Computed values

At the PBEsol+U level, HfMoN (P4/nmm) shows an electronic DOS in a window of about ±0.4 eV centered on the Fermi energy of 0.392 states/eV per atom.

At the vdW-DF2 level, IrBaGe(001) (No. 198) (slab thickness = 6.7 Å) shows an electronic DOS in a window of about ±0.2 eV centered on the Fermi energy of 0.491 states/eV per atom.

At the PBEsol level, Pt2Pd3Zn2 (C2/m) shows an electronic DOS in a window of about ±0.2 eV centered on the Fermi energy of 0.638 states/eV per atom, a Hill-averaged shear modulus GH of 55.42 GPa, a VRH-averaged elastic modulus E of 152.3 GPa, a Poisson's ratio (Hill) of 0.374, a polycrystalline longitudinal sound velocity of 4.446 km s⁻¹ and a transverse elastic wave velocity in the polycrystal of 1.993 km s⁻¹.

At the r²SCAN level, GaAu2BaSi(100) (No. 129) (slab thickness = 4.5 Å) (remark: doubtful) shows a WF of 2.85 eV.

According to r²SCAN, NbNO (No. 12) has a ΔEf of -1.99 eV/atom.

According to PBEsol+DMFT, PtRu3GeSi3 (No. 99) has a largest local d moment surviving at long times in the paramagnet of 0.101 μ_B, a maximum equal-time d-shell moment of 1.428 μ_B and a QP mass enhancement of 1.079.

According to WC, a neutral Ni vacancy in Rh2NiInC (P4/mmm) (30-atom cell, from the pure elements) (remark: doubtful: it includes the strain energy of another functional's geometry) has a formation energy of 0.73 eV.

According to PBEsol, Mn4MoV5 (No. 123) (remark: without LO-TO splitting) has a highest-frequency Γ mode without LO–TO splitting of 376 1/cm.

According to r2SCAN+rVV10, Ca substituting for Sc (site 1 of 2) in YSc3Sb4 (Cmmm) (1 in 12) (remark: doubtful: it includes the strain energy of another functional's geometry) has an energy of substitution of 0.53 eV.

At the PBEsol level, the point defect v_As[0] (site 2 of 2) in La8As4PSe3 (No. 166) (cell size N_atoms = 32) shows an electronic DOS in a window of about ±0.4 eV centered on the Fermi energy of 0.469 states/eV per atom.

According to r2SCAN+rVV10, the point defect Ru_Ta (10-fold site) in ditantalum silicide (Ta2Si) (No. 62) (1-in-16 replacement) has an electronic DOS in a window of about ±0.4 eV centered on the Fermi energy of 0.456 states/eV per atom.

According to r²SCAN, the point defect v_Zn[0] (site 4 of 8) in Zn2STe (No. 156) (cell size N_atoms = 48) (remark: doubtful) has a net μ_spin per cell of 0.408 μ_B and a largest single-site spin moment (m_max) of 0.063 μ_B.

At the HSE06 level, the (11-20) facet of vanadium(III) sulfide (V2S3) (No. 167) (slab thickness = 8.4 Å) shows a net spin moment of 0.80 μ_B/atom.

According to MACE-MPA-0 (machine-learned potential), Pd3Ag2Hg4 (No. 42) has a transverse elastic wave velocity in the polycrystal of 1.233 km s⁻¹ and a θD from the mean sound velocity of 156.2 K.

According to r²SCAN, V2Nb2C3 (No. 12) has an electronic DOS in a window of about ±0.4 eV centered on the Fermi energy of 0.483 states/eV per atom.

At the r2SCAN+SOC level, SnZnPSb (No. 9) shows a conduction-band effective mass of 0.05 m_e.

At the HSE06 level, Ta2Nb3Ti3C6 (No. 6) shows a ΔEf of -0.80 eV/atom.

According to HSE06, the point defect v_Ag[0] (site 1 of 2) in AlCuAg2Se4 (No. 82) (cell size N_atoms = 32) has an electronic DOS in a window of about ±0.4 eV centered on the Fermi energy of 0.597 states/eV per atom.

At the HISS level, the point defect S_O (site 1 of 2) in LuLa3O6 (No. 148) (1-in-24 replacement) shows a calculated widest DOS gap near the Fermi level EF of 5.396 eV and a calculated HOMO-LUMO gap of 5.396 eV.

According to HSE06, the (001) facet of lead dioxide (PbO2) (No. 62) (slab thickness = 5.6 Å) (remark: doubtful: it includes the strain energy of another functional's geometry) has a surface energy per unit area of 1.21 J m-2.

According to LDA, AgPdCa4 (No. 123) has an electronic DOS in a window of about ±0.4 eV centered on the Fermi energy of 0.532 states/eV per atom.

At the HSE06 level, Sc8Se (No. 189) shows an electronic DOS in a window of about ±0.4 eV centered on the Fermi energy of 0.729 states/eV per atom.

According to PET-OMAD-S (machine-learned potential), an ultrathin sheet of TaHf2S4Se2 (No. 12) (1L) (remark: doubtful: it includes the strain energy of another functional's geometry) has a ΔEf of -1.29 eV/atom.

According to LDA, the point defect Mn_Cr (3-fold site) in Cr23C6 (No. 225) (1-in-23 replacement) (remark: doubtful: it includes the strain energy of another functional's geometry) has an energy of substitution of -0.13 eV.